DFT results

According to r²SCAN, monoclinic CoPt5 (C2/m) (remark: doubtful: it includes the strain energy of another functional's geometry) has a formation energy of -0.08 eV/atom.
According to PET-MAD-S 1.6 (machine-learned potential), Zr2Sn (Pnma) has a formation energy of -0.54 eV/atom.
According to GGA-PBEsol, orthorhombic Ti4Mn3Ru (Pmmm) has a formation energy of -0.41 eV/atom.
According to r²SCAN, Pt4NiCd (P4/mmm) has a formation energy of -0.18 eV/atom.
According to DFT-LDA, inverse Heusler Fe2CoSi (F-43m) (remark: doubtful: it includes the strain energy of another functional's geometry) has a formation energy of -0.40 eV/atom.
At the PET-OMat-S (machine-learned potential) level, orthorhombic Zr2IrNi (Amm2) shows a formation energy of -0.70 eV/atom.
According to WC, cubic VRe2 (Fd-3m) has a formation energy of 0.23 eV/atom.
At the rVV10 level, monoclinic Cu2ZrO3 (P2_1/m) shows a formation energy of -1.89 eV/atom.
At the MACE-MPA-0 (machine-learned potential) level, cubic Bi3AlO (Pm-3m) shows a formation energy of -0.08 eV/atom.
According to r²SCAN, MoFe8 (I4/mmm) (remark: doubtful: it includes the strain energy of another functional's geometry) has a formation energy of 0.38 eV/atom.
At the SevenNet-0 (machine-learned potential) level, CaZn2As2 (P4/nmm) shows a formation energy of -0.48 eV/atom.
At the GGA-PBEsol level, half-Heusler TiPdGe shows a formation energy of -0.67 eV/atom.
At the SevenNet-l3i5 (machine-learned potential) level, orthorhombic ScMn2B6 (Immm) shows a formation energy of -0.56 eV/atom.
At the LAK level, cubic Fe3Mo (Pm-3n) (remark: doubtful) shows a formation energy of 0.26 eV/atom.
According to PET-OMat-S (machine-learned potential), SrAuNiBiSb (P4/nmm) has a formation energy of -0.47 eV/atom.
According to PET-OMat-S (machine-learned potential), tetragonal VAu6Ni (P4/mmm) has a formation energy of 0.08 eV/atom.